DFT results

Q: What does MACE-MPA-0 (machine-learned potential) give for orthorhombic Zr4IrRhCo2 [Amm2]?
A: The isotropic shear modulus μ (Hill approximation) is 41.56 GPa, the Hill-averaged Young's modulus is 113.3 GPa, the highest Γ-point phonon frequency of the simulation cell is 196.1 cm^-1, the energy of mixing ΔE_mix (reference states: Zr2IrCo and Zr2RhCo, both in space group Cmcm) is -0.256 meV per atom, the Poisson's ratio (Voigt–Reuss–Hill average) is 0.363 and the longitudinal acoustic velocity (polycrystalline average) is 4.597 km/s.